Computed values

LAK on r2SCAN geometries gives a Ga atom (neighbours O at 1.83, 1.83 and 1.86 Å; H at 1.56 Å; nearest metal Ga at 3.13 Å; 1.56 Å from the defect) at an O vacancy holding one H (charge +1; as H on metal; the missing O was bonded to 2 In and 2 Ga; nearest metals Ga at 1.6 Å, In at 2.2 Å, In at 2.3 Å, Ga at 2.6 Å and Ga at 3.6 Å) in amorphous In-Ga mixed oxide with a molar In-to-Ga ratio of 1:1 (remark: such values missed their lab check; a learned potential made the glass) a ⁷¹Ga NMR quadrupolar coupling parameter C_Q of -12.4 MHz and a η (EFG) of 0.57.
ωB97M-V/SMD//B3LYP-D4 predicts that Si-N bond breaking by aqueous N(CH3)4⁺/OH⁻ etchant in the Si nitride model cluster Si(NH2)2(OH)-NH2 (3 additional explicit water molecules, 1 M preassociated etchant, associative pathway) (remark: this method missed its lab check) has a free energy of the pre-reaction complex with respect to the isolated reactants at 25 °C of 2.0 kJ/mol, a ΔG‡(TS1) vs. separated reactants (Si–O formation + H transfer, 25 °C) of 61.0 kJ/mol, a Gibbs free energy at 25 °C of adduct intermediate Int1 referenced to the infinitely separated reactants of 25.3 kJ/mol, a Gibbs free energy change from the isolated reactants to the second transition state (hydrogen transfer) at 25 °C of 36.4 kJ/mol, a relative Gibbs energy of the adduct INT2 (25 °C, separated reactants as zero) of 3.5 kJ/mol and a Gibbs free energy of TS3 (Si-N bond cleavage and H transfer) relative to the separated reactants at 25 °C of 5.1 kJ/mol.
PBEsol on r2SCAN+rVV10 geometries predicts that a freestanding Hf0.5Zr0.5O2 membrane with (100) faces and 8 cation layers, derived from the tetragonal P42/nmc polymorph (indices defined for lattice constants 3.6, 3.6, 5.2 Å, hafnium and zirconium occupying alternate planes, double-sided adsorption with 3 NH3 per side in a 37 Å² cell) (remark: not checked against measurements; some molecules are loosely bound and turn easily; sensitive to the arrangement of H) has an unsigned vacuum potential jump ΔV_vac between opposite faces of 0.00 eV.
r2SCAN + defect scattering theory predicts that a defect pair of a tungsten-site vacancy and a boron interstitial defect in tetragonal Si2W (I4/mmm, no. 139) (in a hole beside the vacant site) (remark: not checked against measurements; only the initial slope, as a whole at.% may add far less) has an average residual resistivity per at.% over crystal directions, dilute limit of 363 μΩ cm per at.%, a dilute-limit defect resistivity per at.% for current along a of 393 μΩ cm per at.% and a c-axis residual resistivity per atomic percent in the dilute limit of 303 μΩ cm per at.%.
ωB97M-V/SMD//B3LYP-D4 gives the intermediate in the aqueous oxidation of the Ge-Si bond of Ge(SiH3)2(OH)-SiH3 (a cluster model of SiGe) by H2O2 with NH3 (3 further explicit waters, etchant at 1 mol/L, its parts already together, multistep oxidation; at this point: with the bond whole) a Wiberg bond index of the Ge–Si bond to the leaving group of 0.90, an intrinsic atomic orbital partial charge on the central germanium atom of 0.26 e and a leaving-silicon IAO charge of 0.57 e.
r2SCAN+rVV10//rev-vdW-DF2 predicts that HCOOH(ads) on Rh(100) (remark: the same calculation in rev-vdW-DF2 missed its lab check on binding energies) has a free energy of adsorption with harmonic vibrational contributions at 200 °C and 10 Pa of 0.19 eV, a free energy of adsorption with harmonic vibrational contributions at 300 °C and 10 Pa of 0.43 eV and a free energy of adsorption with harmonic vibrational contributions at 400 °C and 10 Pa of 0.67 eV.
PW6B95-D3(BJ)//ωB97X-D3(BJ) gives the reactant complex (RC) of the oxidative addition IrH(PF3)3(g) + NH3(g) → IrH2(NH2)(PF3)3(g) (total electron spin 0) (remark: not checked against measurements; strong spin-orbit coupling is left out) a ΔH(298 K) relative to separated reactants of -94.9 kJ/mol.
r2SCAN molecular dynamics predicts that a knocked-on gallium atom in cubic GaP (F-43m, no. 216) (PKA coordinated by 4 P, 144-atom supercell, 0 K, recoil about 3° off [110] and 38° from the direction to a bonded neighbor, impact parameter 0.2 Å with the Ga atom 3.9 Å ahead, single trajectory, PKA energy 14.3 eV) has an E_pot(t = 59.74 fs) − E_pot(perfect crystal) of 9.07 eV, an E_pot(t = 88.52 fs) − E_pot(perfect crystal) of 10.22 eV, an E_pot(t = 131.21 fs) − E_pot(perfect crystal) of 10.37 eV, an E_pot(t = 195.5 fs) − E_pot(perfect crystal) of 10.34 eV, an E_pot(t = 289.42 fs) − E_pot(perfect crystal) of 10.05 eV and an E_pot(t = 435.51 fs) − E_pot(perfect crystal) of 9.34 eV.